1. bare GaN(10-10), ordered monolayer of the phosphonic acid C11H23O3P (R-PO(OH)2 → RPO3H* + H*, R = undec-10-enyl, H* on a surface anion), 3.04 molecules per nm², 1 per cell: BEEF-vdW on rev-vdW-DF2 geometries (remark: this kind of calculation missed its lab check; such changes were mostly too negative; protons moved, so the layer isn't quite the equation's product) surface-dipole contribution to the work function change on coating (vacuum-level step, no band bending) 0.86 eV